Calculated properties

Task: estimate the rev-vdW-DF2 result for the band of the Si-O stretch of OH bonded to Si (the higher in wavenumber of 2 such; one mode per cell) at the reacting site after the step Zn-O-H* + Hf(NMe2)4 → Zn-O-Hf(NMe2)3* + HNMe2 (earlier: ZnMe2 binds at O-H and loses Me as CH4, then H2O replaces the grafted group's Me with OH, releasing CH4) on low-cristobalite SiO₂(101) (single-silanol coverage: 4.9 nm⁻²) (1.6 nm² cell) (remark: not checked against measurements; the product may have lower forms).
Answer: infrared band strength per cell for out-of-plane polarisation 88 km/mol